Calculated properties

formula & symmetry & system & theory & remark & result \\
\hline
KHBr$_{2}$ & R$\bar{3}$m & -1.2% uniaxial strain along [1-100] & PBEsol & - & E$_{strain}$ 0.073 meV atom⁻¹; stress along the uniaxial loading direction (positive for tension) -0.057 GPa \\
SrMg2Bi2 & I4/mmm & -2% biaxial strain in the (001) plane & SevenNet-l3i5+D3(BJ) (machine-learned potential) & - & E$_{strain}$ 4.214 meV atom⁻¹; average in-plane stress (tensile positive) -1.134 GPa \\
YScAl2N4 & P2/m & +2.4% biaxial strain in the (001) plane & PBEsol & - & E$_{strain}$ 17.97 meV atom⁻¹; average in-plane stress (tensile positive) 11.12 GPa \\
Ag$_{2}$CdSnSTe$_{3}$ & Cm & -1% uniaxial strain along [010] & r2SCAN+rVV10 & - & E$_{strain}$ 0.380 meV atom⁻¹; stress along the uniaxial loading direction (positive for tension) -0.395 GPa \\
tetradymite-type Sb2SeTe2 & R-3m & +2.25% shear strain between [1-100] and [0001] & HSE06+D3(BJ) & - & E$_{strain}$ 1.552 meV atom⁻¹; tangential stress 0.719 GPa \\
InGaAlP3 & P3m1 & +1% biaxial strain in the (0001) plane & GFN1-xTB (tight binding) & - & E$_{strain}$ 1.862 meV atom⁻¹; average in-plane stress (tensile positive) 1.286 GPa \\
GaAlP$_{2}$ & P$\bar{4}$m2 & -0.8% biaxial strain in the (110) plane & GFN1-xTB (tight binding) & - & E$_{strain}$ 0.882 meV atom⁻¹; average in-plane stress (tensile positive) -0.833 GPa \\
bct Si & I4/mmm & +0.75% uniaxial strain along [001] & SCC-DFTB (tight binding) & - & E$_{strain}$ 0.576 meV atom⁻¹; stress along the uniaxial loading direction (positive for tension) 1.134 GPa \\
AlInN$_{2}$ & P$\bar{4}$m2 & +2% uniaxial strain along [100] & r2SCAN+D3(BJ) & - & E$_{strain}$ 3.603 meV atom⁻¹; stress along the uniaxial loading direction (positive for tension) 4.478 GPa \\
cubic CdSe & F$\bar{4}$3m & -0.8% uniaxial strain along [111] & WC & - & E$_{strain}$ 0.528 meV atom⁻¹; stress along the uniaxial loading direction (positive for tension) -0.454 GPa \\
Cu$_{2}$AlBSe$_{4}$ & I$\bar{4}$ & -3% uniaxial strain along [001] & PET-MAD-S 1.6 (machine-learned potential) & - & E$_{strain}$ 3.318 meV atom⁻¹; stress along the uniaxial loading direction (positive for tension) -1.789 GPa \\
tetragonal AlScCu$_2$Se$_4$ & I-42m, #121 & biaxially strained by +1.5% in the (001) plane, cell otherwise fixed & r2SCAN & - & E$_{strain}$ 4.793 meV atom⁻¹; average in-plane stress (tensile positive) 2.170 GPa \\
PdPtSn2S8 & P-1 & +2.4% biaxial strain in the (100) plane & rev-vdW-DF2 & - & E$_{strain}$ 12.02 meV atom⁻¹; average in-plane stress (tensile positive) 3.718 GPa \\
half-Heusler NbIrSn & - & +0.8% biaxial strain in the (001) plane & optB86b-vdW & - & E$_{strain}$ 2.021 meV atom⁻¹; average in-plane stress (tensile positive) 2.111 GPa \\
InBiO$_{4}$ & Cmmm & +0.75% biaxial strain in the (001) plane & r2SCAN & - & E$_{strain}$ 1.082 meV atom⁻¹; average in-plane stress (tensile positive) 1.714 GPa \\
KNbO3 & P4mm & -3% uniaxial strain along [001] & LDA & doubtful & E$_{strain}$ 9.924 meV atom⁻¹; stress along the uniaxial loading direction (positive for tension) -10.09 GPa \\
RbMg$_{4}$P$_{2}$As & P4/mmm & +3.6% uniaxial strain along [100] & LDA & - & E$_{strain}$ 8.072 meV atom⁻¹; stress along the uniaxial loading direction (positive for tension) 3.037 GPa \\
Cu2Sb-type MnAlGe & P4/nmm & -2% biaxial strain in the (110) plane & MACE-MPA-0 (machine-learned potential) & - & E$_{strain}$ 9.201 meV atom⁻¹; average in-plane stress (tensile positive) -5.150 GPa \\
Pb$_{3}$Sn$_{3}$SeS$_{5}$ & Cm & +1.5% biaxial strain in the (100) plane & PBEsol & - & E$_{strain}$ 2.525 meV atom⁻¹; average in-plane stress (tensile positive) 1.007 GPa \\
Pt$_{5}$Au & P4/mmm & +2.4% biaxial strain in the (001) plane & LDA & doubtful & E$_{strain}$ 7.820 meV atom⁻¹ \\
InSbSeTe$_{2}$ & C2/m & +3% uniaxial strain along [010] & HSE06+D3(BJ) & - & E$_{strain}$ 4.687 meV atom⁻¹; stress along the uniaxial loading direction (positive for tension) 1.761 GPa \\
BeZnSeTe & Pmm2 & +3.6% uniaxial strain along [001] & SCAN & - & E$_{strain}$ 5.876 meV atom⁻¹; stress along the uniaxial loading direction (positive for tension) 2.561 GPa \\
YInGa2N4 & I-4 & -2.4% biaxial strain in the (001) plane & PBEsol & - & E$_{strain}$ 6.518 meV atom⁻¹; average in-plane stress (tensile positive) -3.295 GPa \\
CdZn$_{3}$Se$_{2}$Te$_{2}$ & R3m & +2.25% uniaxial strain along [11-20] & r2SCAN & - & E$_{strain}$ 2.474 meV atom⁻¹; stress along the uniaxial loading direction (positive for tension) 1.280 GPa \\
Al$_{5}$P$_{2}$AsSb$_{2}$ & R3m & -2% biaxial strain in the (0001) plane & PET-OMat-S (machine-learned potential) & - & E$_{strain}$ 8.087 meV atom⁻¹; average in-plane stress (tensile positive) -2.663 GPa \\
InAl$_{4}$P$_{3}$As$_{2}$ & Imm2 & -2.4% biaxial strain in the (001) plane & PBEsol & - & E$_{strain}$ 9.319 meV atom⁻¹; average in-plane stress (tensile positive) -2.864 GPa \\
InAl$_{3}$Sb$_{4}$ & I$\bar{4}$2m & -1% biaxial strain in the (100) plane & r2SCAN & - & E$_{strain}$ 1.591 meV atom⁻¹; average in-plane stress (tensile positive) -0.839 GPa \\
PbSnSSe & R3m & -3% biaxial strain in the (0001) plane & r2SCAN & - & E$_{strain}$ 13.01 meV atom⁻¹; average in-plane stress (tensile positive) -2.524 GPa \\
Ta$_{2}$CoAl$_{3}$ & R$\bar{3}$m & +0.5% uniaxial strain along [11-20] & EAM (force field) & doubtful: it relaxed to a cell whose proportions differ from the given one's by over 8% & E$_{strain}$ 0.119 meV atom⁻¹; stress along the uniaxial loading direction (positive for tension) 0.482 GPa \\
Ca3SiO & Imma & -2.4% uniaxial strain along [010] & PBEsol & - & E$_{strain}$ 4.596 meV atom⁻¹; stress along the uniaxial loading direction (positive for tension) -3.146 GPa \\
Rb$_{2}$HgGeSe$_{4}$ & I$\bar{4}$2m & -0.5% biaxial strain in the (100) plane & r2SCAN & - & E$_{strain}$ 0.273 meV atom⁻¹; average in-plane stress (tensile positive) -0.291 GPa \\
Cd$_{2}$Hg$_{2}$ZnS$_{5}$ & R3m & +1.5% biaxial strain in the (0001) plane & r2SCAN & - & E$_{strain}$ 3.246 meV atom⁻¹; average in-plane stress (tensile positive) 1.411 GPa \\